First-principles data

Within RPBE//rev-vdW-DF2, the reaction Ru(cymene)(chd)(g) + 21 H2(g) → Ru(s) + 16 CH4(g) (chd: 1,3-cyclohexadiene, cymene: p-cymene) (remark: this method missed its lab check, putting depositions too far uphill) is found to have an electronic reaction energy of -18.34 eV, a reaction free energy with each gas at 1 bar (200 °C) of -13.07 eV, a reaction free energy with each gas at 1 bar (300 °C) of -12.58 eV and a reaction free energy with each gas at 1 bar (400 °C) of -12.03 eV. the reaction Mo(acac)3(g) + 6 O3(g) → Mo(s) + 9 CO2(g) + 6 CO(g) + 21/2 H2(g) (acac: acetylacetonate) was studied in RPBE//rev-vdW-DF2 (remark: this method missed its lab check, putting depositions too far uphill), where its electronic reaction energy equals -35.21 eV, its reaction free energy with each gas at 1 bar (200 °C) equals -49.29 eV, its reaction free energy with each gas at 1 bar (300 °C) equals -51.77 eV and its reaction free energy with each gas at 1 bar (400 °C) equals -54.26 eV.